Computed values

We ran r2SCAN+U on MnV2O5 in Cmcm and found that its mean atomic volume is 11 Å3/atom.
We ran r2SCAN meta-GGA on ErNiSn in #62 (remark: 4f moments left out) and found that its magnetic moment per atom is 0.0 Bohr magnetons per atom.